KRhPb3 [Pm-3m] by PBE -> E_f 0.1 eV per atom
ZrSnN2 [R3m] by r2SCAN -> E_f -0.7 eV per atom
Fe2WAl [Fm-3m] by r2SCAN -> E_f -0.1 eV per atom
CsCuF6 [R-3m] by HSE06 -> E_f -1.4 eV per atom